| Formula | Space group | System | Method | Remark | Result |
|---|---|---|---|---|---|
| zincblende ZnS | - | vanadium substituting for zinc, μi = μi(pure element) for every species | HSE06 hybrid DFT | a hybrid suits this metal reservoir poorly; not checked against measurements | defect formation energy with EF halfway between the VBM and CBM -0.21 eV; ground-state defect charge for EF − EV = Eg/2 1 e; charge-state +1 formation energy (EF at the VB maximum) -1.90 eV; charge-state 0 formation energy (EF at the VB maximum) -0.11 eV |
| zincblende CdTe | #216 | chlorine substituting for tellurium (Cl_Te), μi = μi(pure element) for every species | r²SCAN+rVV10 with HSE06 band edges | not checked against measurements | defect formation energy with EF halfway between the VBM and CBM -0.66 eV; ground-state defect charge for EF − EV = Eg/2 1 e |
| rhombohedral Bi2Te3 | R-3m | interstitial P, with the pure elements as reservoirs | HSE06 hybrid DFT | a lower state may be missing; not checked against measurements | defect formation energy with EF halfway between the VBM and CBM 1.94 eV; ground-state defect charge for EF − EV = Eg/2 3 e; charge-state +3 formation energy (EF at the VB maximum) 0.65 eV; charge-state -1 formation energy (EF at the VB maximum) 2.63 eV |
| rhombohedral YOF | #166 | chromium substituting for yttrium (Cr_Y), μi = μi(pure element) for every species | HSE06 hybrid DFT | a hybrid suits this metal reservoir poorly; not checked against measurements | defect formation energy with EF halfway between the VBM and CBM 5.61 eV; ground-state defect charge for EF − EV = Eg/2 0.00 e; charge-state +3 formation energy (EF at the VB maximum) 0.96 eV; charge-state +2 formation energy (EF at the VB maximum) 1.58 eV; charge-state +1 formation energy (EF at the VB maximum) 2.77 eV; charge-state 0 formation energy (EF at the VB maximum) 5.61 eV |
| ordered Ga0.125Al0.875N | #8 | gold at an interstitial site (Au_i), ordered alloy, elemental reference states for all atomic chemical potentials | rev-vdW-DF2 with HSE06 band edges | a lower state may be missing; not checked against measurements | defect formation energy with EF halfway between the VBM and CBM 8.26 eV; ground-state defect charge for EF − EV = Eg/2 1 e |
| ordered Mg0.75Cd0.25Te | #215 | vanadium substituting for magnesium, ordered alloy, elemental reference states for all atomic chemical potentials | rev-vdW-DF2 with HSE06 band edges | not checked against measurements | defect formation energy with EF halfway between the VBM and CBM 2.48 eV; ground-state defect charge for EF − EV = Eg/2 1 e |
| luzonite Ga3AlAs4 | P-43m | Gd on Ga's site, an ordered alloy, with the pure elements as reservoirs | rev-vdW-DF2 with HSE06 band edges | the guest's 4f shell is frozen; not checked against measurements | defect formation energy with EF halfway between the VBM and CBM 0.04 eV; ground-state defect charge for EF − EV = Eg/2 0.00 e |
| ferroelectric LiNbO3 | - | potassium substituting for lithium (K_Li), μi = μi(pure element) for every species | rev-vdW-DF2 with HSE06 band edges | not converged with the cell's size; not checked against measurements | defect formation energy with EF halfway between the VBM and CBM 1.93 eV; ground-state defect charge for EF − EV = Eg/2 0.00 e |
| orthorhombic SrBi2Ta2O9 | #36 | silicon substituting for strontium (Si_Sr), μi = μi(pure element) for every species | r²SCAN with HSE06 band edges | not checked against measurements | defect formation energy with EF halfway between the VBM and CBM 2.05 eV; ground-state defect charge for EF − EV = Eg/2 2 e |
| ordered ZnSe0.25S0.75 | #215 | oxygen substituting for selenium (O_Se), ordered alloy, elemental reference states for all atomic chemical potentials | rev-vdW-DF2 with HSE06 band edges | not checked against measurements | defect formation energy with EF halfway between the VBM and CBM -1.24 eV; ground-state defect charge for EF − EV = Eg/2 0.00 e |
| orthorhombic Sb2S3 | - | gallium substituting for antimony (Ga_Sb), Wyckoff 4c, CN = 5 (S), d_avg = 2.70 Å, μi = μi(elemental phase) | r²SCAN+rVV10 with HSE06 band edges | not checked against measurements | defect formation energy with EF halfway between the VBM and CBM -0.47 eV; ground-state defect charge for EF − EV = Eg/2 0.00 e |
| rocksalt PbSe | #225 | gallium substituting for lead (Ga_Pb), μi = μi(pure element) for every species | r²SCAN+rVV10 with HSE06 band edges | not checked against measurements | defect formation energy with EF halfway between the VBM and CBM 0.86 eV; ground-state defect charge for EF − EV = Eg/2 1 e |
| ordered Mg0.5Zn0.5O | #26 | rhodium substituting for magnesium (Rh_Mg), ordered alloy, elemental reference states for all atomic chemical potentials | HSE06 hybrid DFT | a hybrid suits this metal reservoir poorly; not checked against measurements | defect formation energy with EF halfway between the VBM and CBM 5.75 eV; ground-state defect charge for EF − EV = Eg/2 0.00 e; charge-state +3 formation energy (EF at the VB maximum) 2.58 eV; charge-state +2 formation energy (EF at the VB maximum) 3.06 eV; charge-state +1 formation energy (EF at the VB maximum) 3.96 eV; charge-state 0 formation energy (EF at the VB maximum) 5.75 eV |
| Zn2SnO4 | P4122 | La on Sn's site, with the pure elements as reservoirs | HSE06 hybrid DFT | a hybrid suits this metal reservoir poorly; not checked against measurements | defect formation energy with EF halfway between the VBM and CBM -1.32 eV; ground-state defect charge for EF − EV = Eg/2 -1 e; charge-state +1 formation energy (EF at the VB maximum) -1.21 eV; charge-state 0 formation energy (EF at the VB maximum) -0.47 eV; charge-state -1 formation energy (EF at the VB maximum) 0.33 eV |
| InAl3P4 | P-43m | Na on Al's site, an ordered alloy, with the pure elements as reservoirs | rev-vdW-DF2 with HSE06 band edges | not checked against measurements | defect formation energy with EF halfway between the VBM and CBM 2.96 eV; ground-state defect charge for EF − EV = Eg/2 -2 e |
| zircon (ZrSiO4) | - | nickel at an interstitial site (Ni_i), μi = μi(pure element) for every species | r²SCAN with HSE06 band edges | a lower state may be missing; not checked against measurements | defect formation energy with EF halfway between the VBM and CBM 2.73 eV; ground-state defect charge for EF − EV = Eg/2 2 e |
| BiSbTe3 | #10 | magnesium substituting for bismuth (Mg_Bi), ordered alloy, elemental reference states for all atomic chemical potentials | rev-vdW-DF2 with HSE06 band edges | an unsure finite-size correction; not checked against measurements | defect formation energy with EF halfway between the VBM and CBM -1.18 eV; ground-state defect charge for EF − EV = Eg/2 -1 e |
| ordered Hf0.5Zr0.5O2 | #65 | platinum substituting for zirconium (Pt_Zr), μi = μi(pure element) for every species | rev-vdW-DF2 with HSE06 band edges | not checked against measurements | defect formation energy with EF halfway between the VBM and CBM 9.28 eV; ground-state defect charge for EF − EV = Eg/2 0.00 e |
| galena (PbS) | Fm-3m | Zr on Pb's site, with the pure elements as reservoirs | r²SCAN+rVV10 with HSE06 band edges | not checked against measurements | defect formation energy with EF halfway between the VBM and CBM -3.08 eV; ground-state defect charge for EF − EV = Eg/2 2 e |
| zincblende BP | #216 | silver substituting for boron (Ag_B), μi = μi(pure element) for every species | HSE06 hybrid DFT | not checked against measurements | defect formation energy with EF halfway between the VBM and CBM 5.87 eV; ground-state defect charge for EF − EV = Eg/2 0.00 e; charge-state +1 formation energy (EF at the VB maximum) 5.33 eV; charge-state 0 formation energy (EF at the VB maximum) 5.87 eV; charge-state -1 formation energy (EF at the VB maximum) 6.93 eV |
| Al7BN8 | #8 | nickel substituting for aluminum (Ni_Al), ordered alloy, 4b site with 4 N nearest neighbors at an average distance of 1.90 Å, chemical potentials set to those of the pure elements | rev-vdW-DF2 with HSE06 band edges | not checked against measurements | defect formation energy with EF halfway between the VBM and CBM 4.92 eV; ground-state defect charge for EF − EV = Eg/2 -1 e |
| ordered Ga0.75Al0.25P | #215 | oxygen at an interstitial site (O_i), ordered alloy, elemental reference states for all atomic chemical potentials | HSE06 hybrid DFT | a lower state may be missing; not checked against measurements | defect formation energy with EF halfway between the VBM and CBM -1.66 eV; ground-state defect charge for EF − EV = Eg/2 0.00 e; charge-state 0 formation energy (EF at the VB maximum) -1.66 eV; charge-state -2 formation energy (EF at the VB maximum) 2.59 eV |
| InAlP2 | P-4m2 | Ni on Al's site, with the pure elements as reservoirs | rev-vdW-DF2 with HSE06 band edges | not checked against measurements | defect formation energy with EF halfway between the VBM and CBM 2.05 eV; ground-state defect charge for EF − EV = Eg/2 -1 e |
| rhombohedral InSe | - | manganese at an interstitial site (Mn_i), μi = μi(pure element) for every species | r²SCAN+rVV10 with HSE06 band edges | a lower state may be missing; not checked against measurements | defect formation energy with EF halfway between the VBM and CBM 0.36 eV; ground-state defect charge for EF − EV = Eg/2 2 e |
| rutile GeO2 | - | beryllium substituting for germanium (Be_Ge), μi = μi(pure element) for every species | HSE06 hybrid DFT | not checked against measurements | defect formation energy with EF halfway between the VBM and CBM 1.62 eV; ground-state defect charge for EF − EV = Eg/2 -2 e; charge-state 0 formation energy (EF at the VB maximum) 3.62 eV; charge-state -1 formation energy (EF at the VB maximum) 4.42 eV; charge-state -2 formation energy (EF at the VB maximum) 5.40 eV |
| InAl3As4 | P-43m | Zr on In's site, an ordered alloy, with the pure elements as reservoirs | HSE06 hybrid DFT | a hybrid suits this metal reservoir poorly; not checked against measurements | defect formation energy with EF halfway between the VBM and CBM 0.30 eV; ground-state defect charge for EF − EV = Eg/2 1 e; charge-state +1 formation energy (EF at the VB maximum) -0.77 eV; charge-state 0 formation energy (EF at the VB maximum) 0.62 eV |
| sellaite (MgF2) | - | tungsten at an interstitial site (W_i), μi = μi(pure element) for every species | r²SCAN with HSE06 band edges | a lower state may be missing; an unsure finite-size correction; not checked against measurements | defect formation energy with EF halfway between the VBM and CBM 6.97 eV; ground-state defect charge for EF − EV = Eg/2 3 e |
| cristobalite-like GeSe2 | #122 | potassium at an interstitial site (K_i), μi = μi(pure element) for every species | rev-vdW-DF2 with HSE06 band edges | a lower state may be missing; not checked against measurements | defect formation energy with EF halfway between the VBM and CBM -0.82 eV; ground-state defect charge for EF − EV = Eg/2 1 e |
| α-Ga2O3 | #167 | cobalt substituting for gallium (Co_Ga), μi = μi(pure element) for every species | r²SCAN with HSE06 band edges | not checked against measurements | defect formation energy with EF halfway between the VBM and CBM 2.18 eV; ground-state defect charge for EF − EV = Eg/2 0.00 e |
| monoclinic As2Se3 | - | lead substituting for arsenic (Pb_As), Wyckoff 4e, CN = 3 (Se), ⟨d⟩ = 2.43 Å, μ = μ(pure element) for each species | rev-vdW-DF2 with HSE06 band edges | not checked against measurements | defect formation energy with EF halfway between the VBM and CBM -0.22 eV; ground-state defect charge for EF − EV = Eg/2 -1 e |
| cubic La2O3 | Ia-3 | B on O's site, with the pure elements as reservoirs | r²SCAN with HSE06 band edges | not checked against measurements | defect formation energy with EF halfway between the VBM and CBM 3.69 eV; ground-state defect charge for EF − EV = Eg/2 4 e |
| ferroelectric LiTaO3 | #161 | lead substituting for tantalum (Pb_Ta), μi = μi(pure element) for every species | rev-vdW-DF2 with HSE06 band edges | not checked against measurements | defect formation energy with EF halfway between the VBM and CBM 8.18 eV; ground-state defect charge for EF − EV = Eg/2 -1 e |